OH-terminated α-cristobalite SiO2(101) with 4.9 single Si-OH groups per nm², band of the antisymmetric Mo-Cl stretch of Cl bonded to Mo (one mode per cell) at the reacting site before the step O-MoCl4* + N2H4 → O-MoCl3(NHNH2)* + HCl (earlier: MoCl5 binds at O-H and loses Cl as HCl), 1.6 nm² cell
functional: PBEsol
mean length of the bonds involved in the stretch: 2.236 Å